Calculated properties

HSEsol run on hexagonal CuGe (space group P63/mmc, No. 194), V_Cu×, 32-atom supercell finished: electronic density of states near the Fermi level (within about 0.4 eV) = 0.274 states/eV per atom
PBEsol run on monoclinic SiO2 (space group Cc, No. 9), Ga_Si (site 2 of 2), 1 of 16 replaced finished: total magnetic moment per cell = 1 Bohr magnetons, maximum local spin moment = 0.148 Bohr magnetons